First-principles data

When BaSrZr2O6 (Fm-3m) is calculated with DFT-PBE, the volume is 14.9 Å³ per atom.
We ran DFT-PBEsol on lanthanum hafnium tantalum oxide (LaHf2TaO8) (I-4) and found that its harmonic mean of the directional hole effective masses is 2.192 m_e.
When potassium rubidium lead oxide (KRbPb2O3) (R-3m) is calculated with DFT (LDA) (remark: without LO-TO splitting), the highest Γ-point phonon frequency is 669 cm-1.
When rubidium vanadium gallium oxide (Rb2V2Ga2O7) (Imm2) is calculated with PBE+U, the formation energy per atom is -2.09 eV atom⁻¹.